DFT results

the reaction Ir(EtCp)(chd)* → Ir(cyclo[C(CHCH3)CHCHCHCH])(chd)* + H* on Ir(111) precovered with 5.6 CO per nm², 1.61 nm² cell, chd: 1,3-cyclohexadiene / harmonic transition-state theory on RPBE//rev-vdW-DF2 (remark: may be too fast, as any rise to the separated fragments isn't counted; the reactant is unbound in this method, so this means little) / log₁₀ of the forward rate constant kf (s⁻¹) at 200 °C: 1.8 / log₁₀ of the forward rate constant kf (s⁻¹) at 300 °C: 3.7 / log₁₀ of the forward rate constant kf (s⁻¹) at 400 °C: 5.1
CHCCCHCO(ads) → CHCCCH(ads) + CO(ads) on Rh(100) / harmonic transition-state theory on optB88-vdW//rev-vdW-DF2 (remark: the same calculation in rev-vdW-DF2 missed its lab check on barriers) / log₁₀ of the forward rate constant kf (s⁻¹) at 200 °C: 8.0 / log₁₀ of the forward rate constant kf (s⁻¹) at 300 °C: 9.1 / log₁₀ of the forward rate constant kf (s⁻¹) at 400 °C: 9.8 / log₁₀(k_−1/s⁻¹), reverse step, per site with θ = 1 for each reacting adsorbate, T = 300 °C: 0.0
surface reaction Ru(dmpd)2* -> Ru(CH3C(CH2)CHC(CH2)CH2)(dmpd)* + H* over the (10-15) facet of Ru precovered with 5.9 NH per nm², 1.69 nm² cell, dmpd: 2,4-dimethylpentadienyl / harmonic transition-state theory on optB88-vdW//rev-vdW-DF2 (remark: the same calculation in rev-vdW-DF2 missed its lab check on clean surfaces' barriers; the layer rearranges into a higher form than its reference, and a lower one may exist; the search may have missed a lower arrangement of the layer; may be too fast, as any rise to the separated fragments isn't counted) / log₁₀ of the forward rate constant kf (s⁻¹) at 200 °C: 7.6 / log₁₀ of the forward rate constant kf (s⁻¹) at 300 °C: 8.5 / log₁₀ of the forward rate constant kf (s⁻¹) at 400 °C: 9.2 / log₁₀ of the reaction probability per gas-surface collision at 300 °C, without blocking by the layer: 0.0